DFT results

r²SCAN+rVV10 run on YAlSe3 (P2_1/c, No. 14), (100) face finished: surface energy = 0.42 J/m2
DFT-r2SCAN run on ZnHfN2 (Pna2_1, No. 33), (100) face finished: surface energy = 1.78 J/m2